K2S2O4ClF (space group Pm) | DFT-LDA (remark: doubtful: it relaxed to a cell whose proportions differ from the given one's by over 8%) | hole mass (harmonic mean over directions) 0.525 m_e
Sn2GeSi3N8 (space group Pm) | DFT-LDA (remark: doubtful) | hole mass (harmonic mean over directions) 2.272 m_e
In6Se5S, ultrathin sheet | MS2 (remark: doubtful) | hole mass (harmonic mean over directions) 3.896 m_e
Y2GaAl3N6 (space group Cm) | mBJ | hole mass (harmonic mean over directions) 1.579 m_e
tetragonal CSiO4 (space group I4_1md, #109), -1.2% uniaxial strain along [110] | mBJ | hole mass (harmonic mean over directions) 2.463 m_e
tetragonal NaLiB2O4 (space group I-4, #82), -2.4% uniaxial strain along [110] | PBE+D3(BJ) | hole mass (harmonic mean over directions) 3.782 m_e | energy relative to the unstrained cell 2.724 meV/atom | uniaxial stress, positive in tension -4.680 GPa
monoclinic Ge5STe4 (space group Cm, #8), +2.4% biaxial strain in the (001) plane, other dimensions held | GLLB-SC | hole mass (harmonic mean over directions) 0.339 m_e
Y6ScInN8 (space group P2/m) | PBE+rVV10L | hole mass (harmonic mean over directions) 0.435 m_e
cubic BaTiO3 (space group Pm-3m), -1% uniaxial strain along [001] | DFT (PBEsol) | hole mass (harmonic mean over directions) 1.087 m_e | energy relative to the unstrained cell 1.102 meV/atom | uniaxial stress, positive in tension -2.868 GPa
orthorhombic BN (space group Fmm2, #42), +1.2% uniaxial strain along [100] | LDA (VWN) | hole mass (harmonic mean over directions) 0.908 m_e
trigonal Zn4S2SeTe (space group P3m1, #156) | SCAN | hole mass (harmonic mean over directions) 0.298 m_e
monoclinic Al6Sb5As (space group Pm, #6), +3% uniaxial strain along [100] | DFT (r2SCAN) | hole mass (harmonic mean over directions) 0.202 m_e